First-principles data

crystal & space group & system & theory & remark & result \\
\hline
intermetallic ScTiAu$_{2}$ & P2/m & 2 + 2 superlattice & r²SCAN & - & magnetic moment 0.26 μB per atom \\
BiNb$_{2}$O$_{8}$Sb & Cm & 1 + 1 superlattice & WC & - & CBM effective mass 0.79 m0 \\
intermetallic HfTiAg$_{2}$ & P2$_{1}$/m & 4 + 4 superlattice & MACE-MPA-0 (machine-learned potential) & - & E$_{f}$ -0.08 eV/atom \\
intermetallic MnSnNi$_{6}$ & P4/mmm & 2 + 2 superlattice & r2SCAN+rVV10 & - & magnetic moment 0.72 μB per atom \\
intermetallic Ti$_{2}$Ru$_{3}$Bi$_{2}$ & R3m & - & PBEsol & - & E$_{f}$ -0.22 eV/atom \\
Ir$_{2}$Mg$_{2}$TiVZn$_{2}$ & Pmn2$_{1}$ & 2 + 2 superlattice & SevenNet-0 (machine-learned potential) & - & Voigt–Reuss–Hill shear modulus 22.41 GPa; Young's modulus E in the Hill approximation 63.41 GPa; ν (Hill average) 0.414; polycrystalline P-wave velocity 4.115 km/s; polycrystalline transverse sound velocity 1.573 km/s; Debye temperature (elastic) 214.5 K \\
intermetallic Co$_{2}$PdNi$_{3}$ & P3m1 & - & EAM (force field) & - & atomic volume 11.8 A^3/atom \\
HgCu2SbSe2S2 & Fmm2 & 1 + 1 superlattice & HSE06 & doubtful: the average over energy may be far from the value at the Fermi level itself, and can even change the other way & density of electronic states g(E) within roughly 0.4 eV on either side of the Fermi level 0.263 states/eV per atom \\